First-principles data

compound & symmetry & case & method & remark & result \\
\hline
ScCo2Ga2 & I4/mmm & - & AM05 & - & density of states within about 0.2 eV of the Fermi level 0.655 states/eV per atom \\
monoclinic HfZrTiTe$_6$ & No. 8 & uniaxially strained by +2% along [010], zero transverse strain & rev-vdW-DF2 & - & density of states within about 0.2 eV of the Fermi level 0.372 states/eV per atom; energy relative to the unstrained cell 2.510 meV/atom; uniaxial stress, positive in tension 1.446 GPa \\
orthorhombic GdCu$_2$ & No. 74 & under biaxial strain of +1.5% in the (001) plane & HSEsol & - & density of states within about 0.2 eV of the Fermi level 0.532 states/eV per atom; spin polarisation near the Fermi level 7.72 %; largest spin moment on one atom 7.181 μB \\
hexagonal Ru$_3$GaGe$_2$ & No. 191 & - & HSE06 & doubtful & density of states within about 0.2 eV of the Fermi level 0.590 states/eV per atom \\
Pd5NiGe4 & Pm & -1.5% uniaxial strain along [100] & r2SCAN & - & density of states within about 0.2 eV of the Fermi level 0.190 states/eV per atom; energy relative to the unstrained cell 0.628 meV/atom; uniaxial stress, positive in tension -0.976 GPa \\
rhombohedral TaV$_2$C$_2$ & No. 166 & under biaxial strain of +1.6% in the (11$\bar{2}$0) plane & PBEsol & - & density of states within about 0.2 eV of the Fermi level 0.561 states/eV per atom; energy relative to the unstrained cell 8.588 meV/atom; mean in-plane stress, positive in tension 8.237 GPa \\
trigonal AuPd$_2$AgSn$_2$ & No. 156 & same cell size and shape as AuPd$_2$NiSn$_2$ & PBEsol & - & density of states within about 0.2 eV of the Fermi level 0.290 states/eV per atom \\
hexagonal Hf$_4$NiGaN$_2$ & No. 187 & - & r2SCAN & - & density of states within about 0.2 eV of the Fermi level 0.609 states/eV per atom \\